Calculated properties

- Ni-Au compound NiAu (P4/nmm, #129), pressurized to 6 GPa: DFT-PBEsol V/N 13 A^3/atom
- In-Sc-Cu compound InScCu<sub>4</sub> (F-43m, #216): hybrid DFT (HSE06) density of states N(E) averaged over approximately E<sub>F</sub> ± 0.2 eV 0.070 states/eV per atom